two-atom system of uncharged H and Na in free space, lowest-energy electronic solution found, head-on encounter, energy as ECM by scalar-relativistic Hartree-Fock (remark: not checked against measurements) → turning-point distance for a collision energy of 1000 eV 0.0944 Å
tetragonal (P42/nmc) ZrO2 with Sn on 12.5% of the cation sites, stress-free, one quasi-random Zr28Sn4O64 cell by r²SCAN+rVV10 (remark: not checked against measurements) → one third of the trace of the optical dielectric tensor 4.99
As dangling bond (backed by two Ga and one As) near the interface of Al2O3 on As-terminated GaAs(001), 1.6 Å into the GaAs from interface 2, the lower As-terminated (001) face of GaAs against Al2O3, total charge 0, reaction: As• + H2 → As-H + H by hybrid DFT (HSE06) (remark: one path at one site in one model; the bonds that change differ from those named; the released atom ends up bonded, not free; not checked against measurements) → back-reaction barrier, Eb,rev 0.30 eV
the gas-phase dissociative electron attachment e⁻ + VO(OH) → VO⁻ + OH by PBE0-D3(BJ)//ωB97X-D3(BJ) (remark: not checked against measurements) → thermodynamic threshold (T = 0 K) 3.33 eV
gaseous Zr(OEt)4, name: tetraethoxozirconium by binary-encounter-Bethe (BEB) theory on Hartree-Fock orbitals with an ωB97M-V threshold (remark: not checked against measurements; Hartree-Fock's electronic state may differ from DFT's) → peak total electron-impact ionisation cross-section 31.6 Å², electron energy at the ionization cross section maximum 82 eV
isolated slab of 6 cation layers cut parallel to the (-201) plane of β-Ga2O3 (space group C2/m), indices based on a 12.2 × 3.0 × 5.8 Å unit cell, 2×1 supercell, coverage of 6 H2O per 45 Å² on each side by r²SCAN+rVV10 (remark: not checked against measurements) → effective coordination number (ECoN) of cation layer 1, counted from the surface (average of the two surfaces) 4.9, effective coordination number (ECoN) of cation layer 2, counted from the surface (average of the two surfaces) 4.9, effective coordination number (ECoN) of cation layer 3, counted from the surface (average of the two surfaces) 4.9
F occupying the oxygen site in amorphous 1:3:6 In-Ga-Zn oxide, first shell of the O site before the defect is introduced: Ga at 1.84 Å, Zn at 1.99, 2.01 and 2.07 Å by hybrid DFT (HSE06) (remark: a learned potential made the glass; not checked against measurements; one site in one model) → E_CBM - E(1-/1+) -0.54 eV
gas-phase fragmentation [WOCl4(C2H4)]⁺ (rearranged structure) → [WCl4(C2H4)]⁺ + O by ωB97M-V//ωB97X-D3(BJ) (remark: not checked against measurements) → E_diss at 0 K 4.22 eV
MoSi2 (#139), freestanding 1.19 nm (101) film, 12 atomic planes, both surfaces ending in Si 0.99 Å above the adjacent Mo plane as cut by RPBE on rescaled r²SCAN geometries (remark: not checked against measurements) → E − E_bulk per atom at 0 K 0.294 eV per atom, (E − E_bulk)/A at 0 K (A the nominal surface area) 2.05 J/m2
W(110) (clean surface), reaction TaCl5 → TaCl5* (between the inhibitors) at a full inhibitor layer of (dimethylamino)trimethylsilane (bound by SiMe3(NMe2) → SiC5H14N* + ½ H2; 2.0 per nm²), lateral cell area 1.48 nm², under 10 Pa of gas by transition-state theory on r²SCAN+rVV10 (remark: not checked against measurements; from a constrained structure, not a true saddle; the inhibitors move aside, over an unknown barrier; the top may be a constrained point on the way into the layer; with estimated vibrations) → log₁₀ of the Arrhenius prefactor for the surface reaction starting from the adsorbed state, in s⁻¹, at 400 °C 13.6, decadic logarithm of the rate coefficient in s⁻¹ for reaction out of the adsorbed state at 400 °C 10.7
gas-phase dissociative electron attachment e⁻ + SiHMe(OEt) → SiMe(OEt) + H⁻ by CCSD(T)//ωB97X-D3(BJ) (remark: not checked against measurements) → thermodynamic threshold (T = 0 K) 1.52 eV
CH2CHCHCH2O/Ru(10-11) adsorption system by r²SCAN+rVV10//rev-vdW-DF2 (remark: the same calculation in rev-vdW-DF2 missed its lab check) → reaction energy to form it from the gases CH4, H2O and H2 2.30 eV
amorphous InGaZnO4, H atom (neighbours Ga at 1.67 Å (which has 4 O), Zn at 1.87 Å (3 O); nearest O at 2.54 and 2.58 Å) at an O vacancy holding one H (charge -1; as H on metal; the missing O was bonded to 1 In, 1 Ga and 2 Zn; nearest metals Ga at 1.7 Å, Zn at 2.0 Å, Zn at 2.4 Å, In at 3.1 Å and Ga at 3.2 Å) by DFT (r2SCAN) (remark: such values missed their lab check, which had only other elements; a learned potential made the glass; it may ionize in a larger cell; metals trap two of the electrons, and in HSE06 such forms are almost never as stable as charge +1) → C_Q(²H) 0.063 MHz, EFG tensor asymmetry 0.07
the gas-phase dissociative electron attachment e⁻ + C2H5F → C2H5 + F⁻, parent molecule: fluoroethane by ωB97M-V//ωB97X-D3(BJ) (remark: not checked against measurements) → thermodynamic threshold (T = 0 K) 1.49 eV
Al(C2H5)F2* → AlF2* + C2H5* on Al/Rh-terminated RhAl(110) by harmonic transition-state theory on r²SCAN+rVV10//rev-vdW-DF2 (remark: the same calculation in rev-vdW-DF2 missed its lab check on barriers) → log10 of the forward rate constant in s⁻¹ at 200 °C 6.3, log10 of the forward rate constant in s⁻¹ at 300 °C 7.3, log10 of the forward rate constant in s⁻¹ at 400 °C 8.0, log10(k_rev/s⁻¹) at 300 °C, per site at unit coverages 7.7, log10 of the reaction probability per gas-surface collision at 300 °C 0.0
amorphous mixed oxide of indium, gallium and zinc in the atomic proportions 1:2:1, 18 In atoms, pristine, quenched model 2 by DFT (r2SCAN) (remark: not checked against measurements; a learned potential made the glass) → In 1s XPS binding energy shift from the all-In average (initial-state approximation, mean of the 10 sites coordinated to 5 O) 0.07 eV, In 1s XPS binding energy shift from the all-In average (initial-state approximation, mean of the 6 sites coordinated to 6 O) -0.10 eV
two-atom system of uncharged Ca and V in free space, in the lowest electronic state located by scalar-relativistic r²SCAN → HOMO energy at 0.5 Å -3.10 eV, HOMO energy at 0.6 Å -3.44 eV, HOMO energy at 0.7 Å -6.48 eV, HOMO energy at 0.8 Å -5.18 eV, HOMO energy at 0.9 Å -5.07 eV, HOMO energy at 1 Å -3.47 eV
Mo(110) (clean surface), reaction C6H5* + H2 → C6H6 + H* at a full inhibitor layer of benzenethiol (bound by PhSH → C6H5* + S* + ½ H2; 2.0 per nm²), lateral cell area 1.54 nm², under 10 Pa of gas by transition-state theory on optB88-vdW//r²SCAN+rVV10 (remark: r2SCAN+rVV10 missed its lab check on layers' densities and losses) → Ea for desorption of the gaseous product (Arrhenius, 250 °C) 2.01 eV, base-10 logarithm of the product desorption rate constant in s⁻¹ at 250 °C -2.0
Co substituting for Ti at the (011) twin boundary in C54 TiSi2, 0.88 solute atoms per nm², with a the shortest axis and c the longest by PBEsol + Landauer transport (remark: the same calculation in r2SCAN missed its lab check on pure metals' clean boundaries; the solute hardly binds there; the solute's site lies off the boundary plane; may not be converged) → RA_doped − RA_clean 0.578 fΩ m², specific resistance 1.36 fΩ m², mean reflection coefficient for electrons 45.4 %, areal Landauer conductance 0.3337 ×10¹⁵ S/m²
alpha-BeO by DFT-PBEsol → on-site force constant of Be along the softest direction 16.0 eV/Å², on-site force constant of Be along the intermediate principal axis 17.0 eV/Å², maximum principal value of the onsite force-constant tensor Φii of the beryllium atom 17.0 eV/Å²
2D heterojunction of monolayer WS2 and polar α-In2Se3-structured monolayer Al2Se3, 2×2 on √3×√3 cells, rotated by 30°, the polar layer strained to fit, as the polar layer's dipole switches from away from WS2 to toward it by HSE06 on r²SCAN+rVV10 geometries (remark: not checked against measurements) → valence-band offset shift Δ[Ev(WS2) − Ev(polar layer)] -1.926 eV, change in conduction band offset (WS2 CBM minus polar-layer CBM) -2.016 eV, relative electrostatic potential shift ΔV_avg (WS2 atomic-site average minus polar-layer atomic-site average) 1.995 V
Sn(NMe2)4 adsorbed on hydroxylated monoclinic ZrO2(-111), with 4.5 bridging OH per nm², adsorbed as the whole molecule, 0.75 per square nanometre by r²SCAN+rVV10 (remark: a bond of the surface opens) → surface deformation energy 0.90 eV, E(adsorbate in adsorbed geometry) − E(relaxed free adsorbate) 1.39 eV, E_int between the deformed adsorbate and surface -4.57 eV, nonlocal vdW term of the adsorption energy -0.99 eV
Be-substituted rocksalt MgO (4 Be_Mg per 16-f.u. cell), single quasirandom P1 structure, (001) thin film at a biaxial misfit strain of -2%, pseudocubic lattice parameters a ≤ b by DFT-PBEsol (remark: the same calculation in PBEsol on the r2SCAN+rVV10 structure missed its lab check) → electronic dielectric constant along a 3.17, high-frequency relative permittivity ε∞ in the b direction 3.18, ε^∞_cc 3.21
gas-phase dissociative electron attachment e⁻ + MoCl(PMe3)2 → Mo(PMe3)2 + Cl⁻ by r²SCAN-D4//ωB97X-D3(BJ) (remark: not checked against measurements) → thermodynamic threshold (T = 0 K) 1.66 eV